Calculated properties

| Formula | Symmetry | Case | experimental value | Functional | Remark | Result |
|---|---|---|---|---|---|---|
| trigonal Al4Se3S | P3m1, trigonal | biaxial ε∥ = -3%, (0001) plane | - | DFT-r2SCAN | doubtful | conduction-band effective mass 0.61 mₑ |
| hexagonal VTa2N3 | P-6, hexagonal | biaxial ε∥ = -1.5%, (0001) plane | - | DFT-PBEsol | doubtful | mean density of states in a window of roughly ±0.2 eV centred on EF 0.181 states/eV per atom |
| orthorhombic AlCuNBr | I212121, orthorhombic | - | - | DFT-PBEsol | - | longest N bond length in the first coordination shell 1.907 angstrom |
| hcp Ag | P63/mmc | -0.75% biaxial strain in the (0001) plane | - | SCC-DFTB (tight binding) | - | lowest optical phonon frequency at Γ (imaginary shown as negative) 39.31 cm-1 |
| monoclinic Ni2CoIrSi4 | Pm, monoclinic | biaxial ε∥ = -1.2%, (001) plane | - | DFT-PBE | - | average volume per atom 12.6 Å^3/atom |
| trigonal MoTaS2Te2 | P3m1, trigonal | biaxial ε∥ = +0.8%, (0001) plane | - | PBE+D3(BJ) | - | cell parameter a 3.417 angstrom; c-axis lattice parameter 12.69 angstrom; density ρ 7.714 g/cm^3; nearest-neighbor distance averaged over all atoms 2.550 angstrom; min. Mo–1NN distance 2.436 angstrom; longest Mo bond length in the first coordination shell 2.724 angstrom |
| monoclinic ZnMgO2 | Pm, monoclinic | under biaxial strain of +2% in the (010) plane, other dimensions fixed | Mg0.5Zn0.5O (alloy): band gap = 4.5 eV (film, metastable solid solution) | vdW-DF-cx | - | calculated bandgap energy 1.65 eV |
| rhombohedral Sn2CdMnO6 | R3, rhombohedral | lattice fixed to that of CaCdSn2O6 | - | DFT-PBEsol | - | calculated bandgap energy 0.00 eV |
| monoclinic Al2Sc5N7 | C2/m, monoclinic | biaxial ε∥ = -0.5%, (001) plane | - | revPBE | - | calculated Eg (direct) 1.317 eV |
| cubic zirconium oxide | Fm-3m, cubic | at 8 GPa | ZrO2 (cubic fluorite, Fm-3m) at ambient pressure: band gap = 5.8 eV (indirect) | DFT-PBEsol | - | calculated bandgap energy 3.40 eV |
| Sc4Ga3AlN8 | P-4 | - | - | DFT-PBE | - | mh* (harmonic average over directions) 3.917 mₑ |
| monoclinic VHfSe4 | P2/m, monoclinic | biaxial ε∥ = -1.5%, (100) plane | - | DFT-PBEsol | - | largest atomic spin magnetic moment 1.462 μ_B |